Within r2SCAN, the (110) surface of tetragonal PtPd4 (I4/m) (slab thickness = 4.3 Å) is found to have a density of states within about 0.2 eV of the Fermi level of 1.776 states/eV per atom.

Within TM, hexagonal CaMg3 (P63/mmc) is found to have a density of states within about 0.2 eV of the Fermi level of 0.609 states/eV per atom.

The (110) surface of orthorhombic W3MoN4 (Pmn21) (slab thickness = 8.1 Å) was studied in HSE06, where its density of states within about 0.2 eV of the Fermi level equals 0.425 states/eV per atom.

Within r2SCAN, the (11-20) surface of trigonal Ru2BiO6 (P-31m) (slab thickness = 10.4 Å) is found to have a density of states within about 0.2 eV of the Fermi level of 0.740 states/eV per atom.

The (001) surface of BaPtAl2 (Cmcm) (7.3 Å film) was studied in r2SCAN+SOC (remark: doubtful), where its density of states within about 0.2 eV of the Fermi level equals 0.662 states/eV per atom.

Within PBEsol, the (11-20) surface of rhombohedral WRuNiSi3 (R3m) (slab thickness = 7.8 Å) is found to have a density of states within about 0.2 eV of the Fermi level of 0.504 states/eV per atom.

tetragonal TiIr8 (I4/mmm) was studied in r2SCAN, where its density of states within about 0.2 eV of the Fermi level equals 1.007 states/eV per atom.

cubic Ti3Ga (Pm-3m) was studied in PBEsol, where its density of states within about 0.2 eV of the Fermi level equals 0.938 states/eV per atom.

NbVC (C2/m) was studied in PBEsol, where its density of states within about 0.2 eV of the Fermi level equals 0.597 states/eV per atom.

hexagonal Hf2GeN (P63/mmc) was studied in PBEsol, where its density of states within about 0.2 eV of the Fermi level equals 0.344 states/eV per atom.

Within HSE06, the (11-20) surface of hexagonal Sr2PdCuAs2 (P-6m2) (slab thickness = 6.3 Å) is found to have a density of states within about 0.2 eV of the Fermi level of 0.302 states/eV per atom.

Within PBEsol, the (110) surface of Pt4Cu (I4/m) (12.9 Å film) is found to have a density of states within about 0.2 eV of the Fermi level of 1.370 states/eV per atom.

The (110) surface of tetragonal CoNi2Cu (P4/mmm) (slab thickness = 7.0 Å) was studied in HSE12s (remark: doubtful: the cells may be in different spin or electronic states, so their differences needn't come from the stated change), where its density of states within about 0.2 eV of the Fermi level equals 0.254 states/eV per atom, its spin polarisation near the Fermi level equals -14.53 % and its largest spin moment on one atom equals 2.364 μB.

Within SG4, the (110) surface of orthorhombic RhPtPd2Ga2 (Pmc21) (slab thickness = 10.8 Å) is found to have a density of states within about 0.2 eV of the Fermi level of 0.562 states/eV per atom.

Within r2SCAN, the (100) surface of TiPd7 (I4/mmm) (7.7 Å film) is found to have a density of states within about 0.2 eV of the Fermi level of 0.702 states/eV per atom.

The (001) surface of tetragonal Fe6Co (I4/mmm) (slab thickness = 9.8 Å) was studied in BEEF-vdW, where its density of states within about 0.2 eV of the Fermi level equals 0.776 states/eV per atom, its spin polarisation near the Fermi level equals -52.54 % and its largest spin moment on one atom equals 2.900 μB.